Calculated properties

AlRh₈Mn₄Si₃ in Pm3̄m | SevenNet-0 (machine-learned potential) | polycrystalline transverse sound velocity: 1.872 km s⁻¹ | Debye temperature derived from elastic moduli: 265.6 K
Al₃Co₄Fe in P4/mmm | DFT (PBEsol) | polycrystalline transverse sound velocity: 3.968 km s⁻¹ | Debye temperature derived from elastic moduli: 586.9 K